Simulation summary

rev-vdW-DF2 run on Sn3PbS8 (R-3) (remark: doubtful: it includes the strain energy of another functional's geometry) finished: E_mix (ref. PbS₂ and SnS₂, both Pa3̄) = -0.480 meV/atom
HSE06 run on SnPb3S8 (R-3) (remark: doubtful: the cell and its end members may not have kept one structure) finished: E_mix (ref. PbS₂ and SnS₂, both Pa3̄) = -0.012 meV/atom